MgO (Fm-3m), Na on Mg's site, charge 0, spin 1/2, about Cs symmetry; PBEsol on HSE06 geometries (remark: HSE06, which gave the structure, may spread the hole too far; its structure isn't quite that of the measured centre); total net spin on magnesium atoms -0.02 electrons; total net spin on sodium atoms 0.00 electrons; total net spin on oxygen atoms 1.02 electrons